First-principles data

formula & case & functional & remark & result \\
\hline
amorphous In2O3 & O atom (bonded to 3 In; to 4 In without the defect; 3.66 Å from the defect) at interstitial H (charge +1; as a hydroxyl; nearest metals In at 2.5 Å, In at 2.6 Å, In at 2.7 Å, In at 2.7 Å and In at 2.7 Å) & r2SCAN & such values missed their lab check; a learned potential made the glass & ¹⁷O quadrupole coupling constant (C_Q) 5.39 MHz; EFG asymmetry parameter η 0.66 \\
melt-quenched amorphous InGaZnO$_4$ (quench rate 270 K/ps) & Ga atom (bonded to 4 O; to 5 O without the defect; 3.90 Å from the defect) at an O vacancy (charge +2; the missing O was bonded to 1 In, 1 Ga and 1 Zn; nearest metals Zn at 1.7 Å, In at 2.1 Å, Ga at 2.9 Å, Zn at 3.2 Å and Zn at 3.5 Å) & r2SCAN & not checked against measurements; a learned potential made the glass; includes a lasting rearrangement of the glass; without the cell's charged background, about 0.2 eV higher per unit of positive charge; with the core hole its sign may differ & initial-state Ga 1s core-level binding energy shift relative to the Ga average in the defect-free film 0.36 eV; change in the atom's initial-state Ga 1s binding energy on introducing the defect 0.23 eV \\